First-principles data

amorphous Si$_3$N$_4$ with 4.3×10¹⁴ cm⁻² NH$_2$ and 4.3×10¹⁴ cm⁻² NH, tricarbonyl(trimethylenemethane)ruthenium adsorbed on a full inhibitor layer of CF3COOH (bound by CF3COOH + NH2* → C2O2F3* + NH3; 3.4 per nm²), in-plane cell area 1.16 nm², pressure of the gas 10 Pa / transition-state theory on optB88-vdW//r²SCAN+rVV10 (remark: not checked against measurements; one patch of a glass that a learned potential made; the slab has a lower form; with estimated vibrations) / log10(equilibrium coverage) of the molecularly adsorbed species at 250 °C, as a fraction of sites and with reactions neglected: -7.3
clean (111) surface of copper, tetrakis(dimethylamido)hafnium adsorbed on a full inhibitor layer of CF3COOH (bound by CF3COOH → C2O2F3* + ½ H2; 6.1 per nm²), in-plane cell area 1.48 nm², pressure of the gas 10 Pa / transition-state theory on optB88-vdW//r²SCAN+rVV10 (remark: not checked against measurements; the adsorbed precursor is ionized, so this holds only at about one per cell; with estimated vibrations) / log10(equilibrium coverage) of the molecularly adsorbed species at 250 °C, as a fraction of sites and with reactions neglected: -3.3
amorphous Al$_2$O$_3$ with 7.2 OH/nm², dicarbonyl(cyclopentadienyl)cobalt adsorbed, in-plane cell area 1.11 nm², pressure of the gas 10 Pa / transition-state theory on HSE06-D3(BJ)//r²SCAN+rVV10 (remark: not checked against measurements; includes a surface proton's move; one patch of a glass that a learned potential made; the slab has a lower form) / log10(equilibrium coverage) of the molecularly adsorbed species at 250 °C, as a fraction of sites and with reactions neglected: -6.0
clean (110) surface of tungsten, MoCl5 adsorbed on a full inhibitor layer of pentanenitrile (bound by BuCN → C5H8N* + ½ H2; 2.7 per nm²), less one molecule per cell,, in-plane cell area 1.48 nm², pressure of the gas 10 Pa / transition-state theory on optB88-vdW//r²SCAN+rVV10 (remark: not checked against measurements; its electronic state is in doubt; with estimated vibrations) / log10(equilibrium coverage) of the molecularly adsorbed species at 400 °C, as a fraction of sites and with reactions neglected: 0.0
amorphous Ta$_2$O$_5$ with 4.7 OH/nm², tetrakis(tert-butoxo)hafnium adsorbed, in-plane cell area 1.27 nm², pressure of the gas 10 Pa / transition-state theory on ωB97M-V//r²SCAN+rVV10 (remark: not checked against measurements; crowded by its periodic images; one patch of a glass that a learned potential made; the slab has a lower form) / log10(equilibrium coverage) of the molecularly adsorbed species at 250 °C, as a fraction of sites and with reactions neglected: 0.0
clean (0001) surface of ruthenium, bis(ethylcyclopentadienyl)ruthenium adsorbed on a full inhibitor layer of iodoethane (bound by EtI → C2H4* + I* + ½ H2; 2.5 per nm²), in-plane cell area 1.57 nm², pressure of the gas 10 Pa / transition-state theory on rev-vdW-DF2//r²SCAN+rVV10 (remark: not checked against measurements; with estimated vibrations) / log10(equilibrium coverage) of the molecularly adsorbed species at 250 °C, as a fraction of sites and with reactions neglected: -7.5
amorphous SiO2 with 4.1 OH per nm², carrying the product of O-H* + MoCp2H2 → O-MoH(C5H5)2* + H2, H2 adsorbed, in-plane cell area 1.45 nm², pressure of the gas 10 Pa / transition-state theory on rev-vdW-DF2//r²SCAN+rVV10 (remark: not checked against measurements; one patch of a glass that a learned potential made; the precursor's own reaction is doubtful; the slab has a lower form) / log10(equilibrium coverage) of the molecularly adsorbed species at 250 °C, as a fraction of sites and with reactions neglected: -7.4
clean (110) surface of molybdenum, 2,2,6,6-tetramethyl-3,5-heptanedione (enol) adsorbed, in-plane cell area 1.54 nm², pressure of the gas 10 Pa / transition-state theory on rev-vdW-DF2//r²SCAN+rVV10 (remark: this method missed its lab check on desorption) / log10(equilibrium coverage) of the molecularly adsorbed species at 250 °C, as a fraction of sites and with reactions neglected: 0.0
amorphous HfO$_2$ with 6.7 OH/nm², tetrakis(dimethylamido)hafnium adsorbed on a full inhibitor layer of methoxytrimethylsilane (bound by SiMe3(OMe) + H* → SiC3H9* + CH4O; 2.5 per nm²), less one molecule per cell,, in-plane cell area 1.19 nm², pressure of the gas 10 Pa / transition-state theory on rev-vdW-DF2//r²SCAN+rVV10 (remark: not checked against measurements; one patch of a glass that a learned potential made; with estimated vibrations) / log10(equilibrium coverage) of the molecularly adsorbed species at 250 °C, as a fraction of sites and with reactions neglected: -8.1
bare (100) face of TiC, MoO2Cl2 adsorbed, in-plane cell area 1.21 nm², pressure of the gas 10 Pa / transition-state theory on rev-vdW-DF2//r²SCAN+rVV10 (remark: not checked against measurements) / log10(equilibrium coverage) of the molecularly adsorbed species at 250 °C, as a fraction of sites and with reactions neglected: 0.0
bare (100) face of TiN, HfCl4 adsorbed on a full inhibitor layer of pyridine (bound by pyridine → C5H4N* + ½ H2; 4.5 per nm²), in-plane cell area 1.78 nm², pressure of the gas 10 Pa / transition-state theory on optB88-vdW//r²SCAN+rVV10 (remark: not checked against measurements; with estimated vibrations) / log10(equilibrium coverage) of the molecularly adsorbed species at 250 °C, as a fraction of sites and with reactions neglected: -8.5